formula; case; method; remark; effective thin-film piezoelectric coefficient d33,f (substrate-clamped, along the surface normal) [pm/V]
Sc-substituted polar orthorhombic Hf0.5Zr0.5O2 with Sc on 6.25% of cation sites and 1.56% of the O sites vacant to compensate it; (111) film at +2% biaxial strain, one quasi-random Hf15Zr15Sc2O63 cell, single domain, axis 1 the long one and 3 along the polarization as counted from fluorite; LDA; not checked against measurements; 0.88
GaN (wurtzite), Mg content 8.33% and Zr content 8.33% of cation sites; (0001) film at -2% biaxial strain, one quasi-random Ga40Mg4Zr4N48 cell, single domain; LDA; the same calculation in r2SCAN+rVV10 missed its lab check; 2.72